When NbZr2GeO8 (Pmm2, #25) is calculated with DFT (PBEsol), the density is 6.106 g/cm³, the mean distance to the nearest neighbour is 2.003 Å, the lattice constant a is 3.506 Å, the lattice constant b is 3.546 Å, the lattice constant c is 10.41 Å and the mean distance from the Nb site to its 4 nearest neighbours is 1.981 Å. When TlAlF4 (I4/mcm, #140) is calculated with PW91, the hole mass (harmonic mean over directions) is 1.335 m_e. We ran r2SCAN meta-GGA on InGa2P2Sb (Imm2) (on the lattice of InGa2As2Sb) and found that its calculated band gap is 0.00 eV. We ran PW91 on Sn2ZrTiO6 (P4mm) and found that its hole mass (harmonic mean over directions) is 0.543 m_e. We ran DFT (PBEsol) on ordered Ga0.5In0.5As0.25Sb0.75 (Pm, #6) and found that its density of states within about 0.2 eV of the Fermi level is 0.076 states/eV per atom. When ordered Ta0.5Nb0.5Mo (Pmmm, #47) (+1.5% shear strain between [010] and [001]) is calculated with DFT (PBEsol), the calculated band gap is 0.00 eV. When a sheet of ScSbSe2Te (+1% biaxial strain in its plane) is calculated with HSE06 hybrid DFT (remark: doubtful), the electron affinity is 3.93 eV. When ordered Hf0.75Zr0.25O2 (P-42m, #111) (+0.5% biaxial strain in the (001) plane) is calculated with DFT (PBEsol) (remark: doubtful), the shortest distance from O to its first shell of neighbours is 2.052 Å. When Co2AgAl3 (Cm, #8) (at 3 GPa) is calculated with WC, the calculated band gap is 0.00 eV. We ran PET-OMAD-S (machine-learned potential) on ordered ZnS0.5Te0.5 (P-4m2, #115) (-3% biaxial strain in the (001) plane, other dimensions held) and found that its energy relative to the unstrained cell is 19.17 meV/atom and its mean in-plane stress, positive in tension is -4.637 GPa. When ZnCdSc4O8 (F-43m) is calculated with MACE-MPA-0 (machine-learned potential), the bulk modulus is 144 GPa. When ordered In0.5Ga0.5As (Pm, #6) is calculated with PET-OMAD-S (machine-learned potential), the formation energy is -0.23 eV per atom. When Al2O3 (R-3m) is calculated with DFT (PBE) (remark: doubtful), the lattice constant c is 12.49 Å. When Na2Te (Fm-3m, #225) (+2.4% uniaxial strain along [111], other dimensions held) is calculated with PW91, the lowest optical phonon at the zone centre (negative if imaginary) is 119.3 cm⁻¹ and the mean electronic relative permittivity is 4.276. When ordered W0.75Mo0.25S2 (Pmm2, #25) (-3.6% biaxial strain in the (010) plane) is calculated with CHGNet 0.3.0+D3(BJ) (machine-learned potential), the energy relative to the unstrained cell is 32.92 meV/atom and the mean in-plane stress, positive in tension is -8.235 GPa. We ran DFT (PBEsol) on Zr2SiC3 (Cm, #8) and found that its formation energy is 0.23 eV per atom.